Computed values

crystal; symmetry; functional; result
As5Ga2Os3; I4/mmm; DFT (r2SCAN); "ρ 10.89 g/cm3; energy of cohesion 4.55 eV per atom; density of states at the Fermi energy 0.086 per eV per atom"
CuS4ScZn2; I-42m; hybrid DFT (HSE06); magnetization M 0.00 μB per atom
CaAg2O4; I41/a; DFT (r2SCAN); "ρ 5.99 g/cm3; decomposition energy ΔEd (compound minus competing phases) -61 meV per atom; energy of cohesion 3.85 eV per atom"
B3Ni4Pt; I4/mcm; DFT (r2SCAN); E_f -0.11 eV per atom
Al4Cu9Sr(0001); R-3m; DFT (r2SCAN); DFT-r2SCAN adsorption energy of atomic hydrogen -0.91 eV
Au2BaSe4Sn; P-421c; hybrid DFT (HSE06); computed band gap Eg 2.43 eV
BiCaO6VZn; P21; hybrid DFT (HSE06); computed lowest direct bandgap 3.13 eV
Hf3Mg3Ni15Si7; R3m; DFT (r2SCAN); magnetization M 0.00 μB per atom